DFT results

Ca₅IrIn₂ intermetallic [I4/mcm, #140] / r2SCAN / net magnetization: 0.00 μB/atom
Ni16CdGe15 [Pm] / r2SCAN / net magnetization: 0.00 μB/atom
Cu₂W₄O₁₃ (copper tungsten oxide) [P1̄, #2] / r2SCAN / net magnetization: 0.00 μB/atom
CuZn₃₂Se₃₂ (copper zinc selenide) [R3m, #160] / r2SCAN / net magnetization: 0.00 μB/atom
YB (yttrium boride) [Cmcm, #63] / r2SCAN / net magnetization: 0.00 μB/atom
Li₂Sc₂Zr₅N₈ (lithium scandium zirconium nitride) [P3̄m1, #164] / r2SCAN / net magnetization: 0.00 μB/atom
MgGe₃O₇ [P1̄, #2] / r2SCAN / net magnetization: 0.00 μB/atom
La₂SbTe [R3̄m, #166] / LDA / net magnetization: 0.00 μB/atom
CsCu₂ZnGe (cesium copper zinc germanide) [P4/nmm, #129] / r2SCAN+rVV10 / net magnetization: 0.00 μB/atom
Ba₃Ni₂O₆ (barium nickel oxide) [I4/mmm, #139] / r2SCAN (remark: the magnetic order is undecided) / net magnetization: 0.00 μB/atom
Ba₈Ag₂SnTe₅ (barium silver tin telluride) [I4/mmm, #139] / r2SCAN+rVV10 / net magnetization: 0.00 μB/atom
Sc₄O₃N₂ [Cmcm, #63] / r2SCAN / net magnetization: 0.00 μB/atom
PdTi₇Si₁₆O₄₆(O₂) [P2, #3] / r2SCANh (remark: the magnetic order is undecided) / net magnetization: 0.03 μB/atom
SnSb₂Te [R3m, #160] / r2SCAN+rVV10 / net magnetization: 0.00 μB/atom
Cu₂ZnO₂ (copper zinc oxide) [P3₁21, #152] / r2SCAN / net magnetization: 0.00 μB/atom
Ca3WO6 [R-3] / PBEsol / net magnetization: 0.00 μB/atom
Mg₂ScTe₄ (magnesium scandium telluride) [R3̄m, #166] / r2SCAN+rVV10 / net magnetization: 0.00 μB/atom
Na₁₂V₄O₁₅(O₂) [P1, #1] / r2SCAN / net magnetization: 0.00 μB/atom
NaSrB₂S₄ [I4/mcm, #140] / r2SCAN / net magnetization: 0.12 μB/atom
BaSr₃Te₂Se₂ [R3̄m, #166] / r2SCAN / net magnetization: 0.00 μB/atom
SrZn₂P₂ (strontium zinc phosphide) [P3̄m1, #164] / LAK / net magnetization: 0.00 μB/atom
CaZn(CO₃)₂ [Pmna, #53] / PBE0 / net magnetization: 0.00 μB/atom
Mo₅N₈ (molybdenum nitride) [P2/m, #10] / r2SCAN / net magnetization: 0.00 μB/atom
BeCrV₅B₇As₂O₃₂ [P2, #3] / r2SCAN+rVV10 / net magnetization: 0.00 μB/atom
RuRhB₂ (ruthenium rhodium boride) [P6̄m2, #187] / r2SCAN / net magnetization: 0.00 μB/atom
ZnInSbTe [Pmn21] / r2SCAN / net magnetization: 0.00 μB/atom
Sc₄Se₃SCl₄ [Pm, #6] / r2SCAN+D4 / net magnetization: 0.00 μB/atom
Mg2AlGe2P5 [C2221] / r2SCAN / net magnetization: 0.00 μB/atom
BaAg₂₃CdNi₇F₄₈ [P1̄, #2] / r2SCAN+U / net magnetization: 0.09 μB/atom
LuAgS₂ (lutetium silver sulfide) [R3̄m, #166] / HSE06 / net magnetization: 0.00 μB/atom
RbLiSc2O4 [P63/mmc] / HSE06 / net magnetization: 0.00 μB/atom
BaPt₄Cu intermetallic [P6̄m2, #187] / r2SCAN / net magnetization: 0.00 μB/atom